| crystal | case | method | remark | result |
|---|---|---|---|---|
| Σ13 (431)[-111] symmetric tilt grain boundary in bcc Mo | tension along z (GB normal) at 0 K, εxx = εyy = 0, 40-site bicrystal, min. width 2.7 Å, inter-GB distance 13 Å, ENCUT = 450 eV, εzz referred to the pure bicrystal length, σzz > 0 for tension | RPBE | not fully relaxed | normal stress (at 14.25% strain) 17.0 GPa; normal stress (at 15% strain) 15.5 GPa |
| Σ3 (111)[1-10] symmetric tilt grain boundary in fluorite NiSi2 | tension along z (GB normal) at 0 K, εxx = εyy = 0, 30-site bicrystal, min. width 3.8 Å, inter-GB distance 16 Å, ENCUT = 450 eV, εzz referred to the pure bicrystal length, σzz > 0 for tension | r²SCAN | - | normal stress (at 0% strain) 0.1 GPa; normal stress (at 3% strain) 7.3 GPa; normal stress (at 6% strain) 12.3 GPa; normal stress (at 9% strain) 14.3 GPa |